BaNiC2 (P4/mmm) | r²SCAN+rVV10 | shear modulus: 24 GPa | Young's modulus: 65 GPa